DFT results

Q: What does B2GP-PLYP-D3(BJ)//ωB97X-D3(BJ) give for the gas-phase ion-pair formation e⁻ + IrCp(PH3) → IrCp⁻ + PH3⁺ + e⁻ (remark: not checked against measurements)?
A: The minimum energy thermochemically required for the reaction at 0 K is 11.09 eV.